[PBEsol] L10 PdAu (space group P4/mmm): V/N = 15.8 Å3/atom
[PBEsol] Sc4Ga3AlN8 (space group Cm): V/N = 10.2 Å3/atom
[PET-OMat-S (machine-learned potential)] ZnCd7S2Se2Te4 (space group Pm): V/N = 31.2 Å3/atom
[PET-OMat-S (machine-learned potential)] HfNbCN (space group P4/mmm, No. 123): V/N = 11.6 Å3/atom
[revPBE] ordered Cd0.5Zn0.5 (space group P-6m2, No. 187): V/N = 19.3 Å3/atom
[PBE] TiSnO4 (space group I-4m2, No. 119): V/N = 13.0 Å3/atom
[PBE] PbSnSSe (space group R3m): V/N = 27.6 Å3/atom
[PBEsol] Co4AgPd3 (space group R-3m): V/N = 12.9 Å3/atom